Simulation summary

compound & case & functional & remark & result \\
\hline
bare Ru(0001) & bis(ethylcyclopentadienyl)ruthenium adsorbed on a full inhibitor layer of (dimethylamino)dimethyl(octyl)silane (bound by SiMe2(nOct)(NMe2) → SiC12H28N* + ½ H2; 1.9 per nm²), 1.57 nm² cell & transition-state theory on rev-vdW-DF2//r2SCAN+rVV10 & not checked against measurements; the inhibitors move aside, over an unknown barrier; with estimated vibrations & Arrhenius E$_a$ for molecular desorption at 250 °C 0.85 eV; log10 of the molecular desorption rate constant in s⁻¹ at 150 °C 8.1; log10 of the molecular desorption rate constant in s⁻¹ at 250 °C 10.1; log10 of the molecular desorption rate constant in s⁻¹ at 350 °C 11.4 \\
hydroxylated hexagonal La2O3(0001), with 10.0 OH per nm² & reaction [C4H9S]* + HfCl4 → Cl* + [C4H9S]HfCl3 at a full inhibitor layer of butanethiol (bound by BuSH + OH* → C4H9S* + H2O; 5.8 per nm²), less one molecule per cell,, 1.20 nm² cell, gas at 10 Pa & transition-state theory on optB88-vdW//r2SCAN+rVV10 & not checked against measurements; from a constrained structure, not a true saddle; other bonds change too; the slab has a lower form; the surface has many forms, and lower ones may exist; the true top may be higher; with estimated vibrations & lg(r$_{net}$ / s⁻¹) per site, competing pathways excluded, T = 150 °C -5.3; lg(r$_{net}$ / s⁻¹) per site, competing pathways excluded, T = 250 °C -4.8; lg(r$_{net}$ / s⁻¹) per site, competing pathways excluded, T = 350 °C -4.4 \\
monoclinic HfO$_2$($\bar{1}$11) hydroxylated to 2.3 OH/nm² at terminal sites and 2.3 OH/nm² at bridging sites & reaction O-H* + Ru(EtCp)2 → O-Ru(EtCp)* + EtCpH (Ru(EtCp)2 = bis(ethylcyclopentadienyl)ruthenium) at a full inhibitor layer of (dimethylamino)trimethylsilane (bound by SiMe3(NMe2) + H* → SiC3H9* + C2H7N; 3.1 per nm²), 1.31 nm² cell & ωB97M-V//r2SCAN+rVV10 & not checked against measurements; crowded by its periodic images; from a constrained structure, not a true saddle & E$_{TS}$ − E$_{IS}$, with the adsorbed state as initial state (IS) 6.58 eV \\
bare Mo(110) surface & reaction [C4H11O3Si]H* + MoO2Cl2 → [C4H11O3Si]MoO2Cl* + HCl at a full inhibitor layer of butyltrihydroxysilane (bound by Si(nBu)(OH)3 → SiC4H11O3* + ½ H2; 5.2 per nm²), 1.54 nm² cell, gas at 10 Pa & transition-state theory on r2SCAN+rVV10 & not checked against measurements; from a constrained structure, not a true saddle; the reference layer relaxed to a lower form; the top may be a constrained point on the way into the layer; with estimated vibrations & log10 γ (γ = reaction probability per collision) at 400 °C -9.4 \\
Si(100)(2×1) saturated with one OH/H pair per dimer (all OH on one side of the row) & reaction Si-H* + MoCl5 → Si-Cl* + MoHCl4 at a full inhibitor layer of (dimethylamino)trimethylsilane (bound by SiMe3(NMe2) + H* → SiC3H9* + C2H7N; 3.4 per nm²), 1.18 nm² cell, gas at 10 Pa & transition-state theory on rev-vdW-DF2//r2SCAN+rVV10 & not checked against measurements; from a constrained structure, not a true saddle; the final products' energy is unknown; with estimated vibrations & lg(r$_{net}$ / s⁻¹) per site, competing pathways excluded, T = 250 °C -32.3; lg(r$_{net}$ / s⁻¹) per site, competing pathways excluded, T = 400 °C -25.2; lg(r$_{net}$ / s⁻¹) per site, competing pathways excluded, T = 550 °C -20.6 \\
pristine TiN(100) & reaction Ru(tmm)(CO)3 → Ru(tmm)(CO)2* + CO* (Ru(tmm)(CO)3 = tricarbonyl(trimethylenemethane)ruthenium) at a full inhibitor layer of dichlorodimethylsilane (bound by SiMe2Cl2 → SiC2H6Cl* + Cl*; 1.7 per nm²), 1.78 nm² cell, gas at 10 Pa & transition-state theory on r2SCAN+rVV10 & not checked against measurements; a higher saddle may lie on the way; its electronic state is in doubt; no saddle was found; the products lie above the transition state; with estimated vibrations & log10 of the one-way (forward) rate per site in s⁻¹ at 250 °C, with no reverse reaction 0.9 \\
bare W(110) & tetrakis(dimethylamido)hafnium adsorbed on a full inhibitor layer of dichlorodimethylsilane (bound by SiMe2Cl2 → SiC2H6* + 2 Cl*; 2.0 per nm²), 1.48 nm² cell, gas at 10 Pa & transition-state theory on rev-vdW-DF2//r2SCAN+rVV10 & not checked against measurements; the inhibitors move aside, over an unknown barrier; with estimated vibrations & log10 θ$_{mol}$,eq (fractional, non-reactive) at 250 °C -9.9 \\
bare Cu(111) & reaction C2H5S* → C2H5* + S* at a full inhibitor layer of diethyl disulfide (bound by Et2S2 → 2 C2H5S*; 2.7 per nm²), 1.48 nm² cell & optB88-vdW//r2SCAN+rVV10 & r2SCAN+rVV10 missed its lab check on layers' densities and losses; the products may lie far above their lowest places & reaction energy before product desorption 0.43 eV \\
Si$_{0.5}$Ge$_{0.5}$(100)-(2×1) with the dangling bond of each dimer atom saturated by one H & reaction Si-H* + Hf(NEtMe)4 → Si-NEtMe* + HfH(NEtMe)3 (Hf(NEtMe)4 = tetrakis(ethylmethylamido)hafnium), 1.22 nm² cell & ωB97M-V//r2SCAN+rVV10 & r2SCAN+rVV10 missed its lab check on barriers; a lower path may exist; crowded by its periodic images; one random arrangement of the alloy & E$_{TS}$ − E$_{IS}$, with the adsorbed state as initial state (IS) 0.96 eV; energy of the transition state with respect to the separated reactants -0.05 eV \\
amorphous Si$_3$N$_4$ film surface with NH$_2$ and NH site densities of 4.3 and 4.3 nm⁻², respectively & reaction N-H* + Hf(NMe2)4 → N-Hf(NMe2)3* + HNMe2 (Hf(NMe2)4 = tetrakis(dimethylamido)hafnium) at a full inhibitor layer of 1,2-ethanedithiol (bound by ethanedithiol + NH2* → C2H5S2* + NH3; 3.4 per nm²), less one molecule per cell,, 1.16 nm² cell, gas at 10 Pa & transition-state theory on optB88-vdW//r2SCAN+rVV10 & not checked against measurements; its edge-sharing tetrahedra may be unusually reactive; one patch of a glass that a learned potential made; the reference layer relaxed to a lower form; the slab has a lower form; with estimated vibrations & lg(r$_{net}$ / s⁻¹) per site, competing pathways excluded, T = 150 °C -18.0; lg(r$_{net}$ / s⁻¹) per site, competing pathways excluded, T = 250 °C -15.8; lg(r$_{net}$ / s⁻¹) per site, competing pathways excluded, T = 350 °C -14.4 \\
bare C54-TiSi$_2$(001) slab & H2O adsorbed on a full inhibitor layer of aniline (bound by aniline → C6H6N* + H*; 4.5 per nm²), 1.57 nm² cell, gas at 10 Pa & transition-state theory on rev-vdW-DF2//r2SCAN+rVV10 & r2SCAN+rVV10 missed its lab check on layers' densities and losses; the slab has a lower form & log10 θ$_{mol}$,eq (fractional, non-reactive) at 250 °C -5.5 \\
methylated amorphous SiO2 (a model of SiOCH), with 2.8 Si-CH3 and 1.4 OH per nm², carrying the product of O-H* + Mo(C6H6)2 → O-Mo(C6H6)(C6H6·H)* & reaction Mo(C6H6)(C6H6·H)* + H2 → MoH(C6H6)* + C6H6·H2, 1.45 nm² cell, gas at 10 Pa & transition-state theory on HSE06-D3(BJ)//r2SCAN+rVV10 & not checked against measurements; a lower path may exist; one patch of a glass that a learned potential made; the slab may have a lower form; with estimated vibrations & lg(r$_{net}$ / s⁻¹) per site, competing pathways excluded, T = 150 °C -7.5; lg(r$_{net}$ / s⁻¹) per site, competing pathways excluded, T = 250 °C -5.6; lg(r$_{net}$ / s⁻¹) per site, competing pathways excluded, T = 350 °C -4.3; lg(r$_{net}$ / s⁻¹) per site, competing pathways excluded, T = 450 °C -3.3 \\
amorphous MoO$_3$ surface bearing 4.1 OH groups per square nanometer, a model of the native oxide on Mo metal & reaction Hf(NMe2)4 → Hf(NMe2)3* + NMe2* (Hf(NMe2)4 = tetrakis(dimethylamido)hafnium) at a full inhibitor layer of pyridine (bound by pyridine → C5H4N* + H*; 2.0 per nm²), 1.46 nm² cell, gas at 10 Pa & transition-state theory on r2SCAN+rVV10 & not checked against measurements; a surface atom is drawn up, over an unknown barrier; from a constrained structure, not a true saddle; its electronic state is in doubt; one patch of a glass that a learned potential made; with estimated vibrations & log₁₀ of the Arrhenius prefactor for the surface reaction starting from the adsorbed state, in s⁻¹, at 250 °C 10.6; log10 k$_{fwd}$ (k$_{fwd}$ in s⁻¹, adsorbed reactant) at 250 °C 9.3 \\
a-InGaZnO$_4$ (6.9 OH/nm²) & reaction Hf(OtBu)4 → Hf(OtBu)3* + OtBu* (with one of the surface's OH pulled off it and onto the Hf in the product's settled form; Hf(OtBu)4 = tetrakis(tert-butoxo)hafnium), 2.33 nm² cell & HSE06-D3(BJ)//r2SCAN+rVV10 & not checked against measurements; one patch of a glass that a learned potential made; the slab has a lower form & reaction energy before product desorption, relative to the separated reactants, with the surface annealed -1.82 eV \\
H-terminated Ge(100)-(2×1), one H per surface dimer atom & reaction Ge-H* + SiCl4 → Ge-Cl* + SiHCl3, 1.28 nm² cell & r2SCAN+rVV10 & - & d$_{TS}$(Ge–Cl) of the bond formed in the reaction 2.55 Å; d$_{TS}$(Si–H) of the bond formed in the reaction 1.56 Å; d$_{TS}$(Ge–H) of the bond cleaved in the reaction 1.98 Å; d$_{TS}$(Si–Cl) of the bond cleaved in the reaction 2.21 Å; lower bound on the magnitude of the imaginary vibrational frequency at the transition state 122 cm-1; zero-point correction to the activation energy measured from the separated reactants 0.02 eV \\
a-Al$_2$O$_3$ (7.2 OH/nm²) & bis(acetylacetonato)dioxomolybdenum adsorbed on a full inhibitor layer of (dimethylamino)trimethylsilane (bound by SiMe3(NMe2) + H* → SiC3H9* + C2H7N; 2.7 per nm²), 1.11 nm² cell & transition-state theory on ωB97M-V//r2SCAN+rVV10 & not checked against measurements; one patch of a glass that a learned potential made; the slab has a lower form; with estimated vibrations & Arrhenius E$_a$ for molecular desorption at 250 °C 0.87 eV; log10 of the molecular desorption rate constant in s⁻¹ at 150 °C 8.1; log10 of the molecular desorption rate constant in s⁻¹ at 250 °C 10.1; log10 of the molecular desorption rate constant in s⁻¹ at 350 °C 11.5 \\
bare W-terminated WC(0001) & reaction Ru(dmbd)(CO)3 → C9H9O3Ru* + H* (by C-H scission; Ru(dmbd)(CO)3 = tricarbonyl(2,3-dimethylbutadiene)ruthenium), 0.88 nm² cell & r2SCAN+rVV10 & this method missed its lab check on barriers; a lower path may exist; crowded by its periodic images & E$_{TS}$ − E$_{IS}$, with the adsorbed state as initial state (IS) 0.89 eV; energy of the transition state with respect to the separated reactants -4.73 eV \\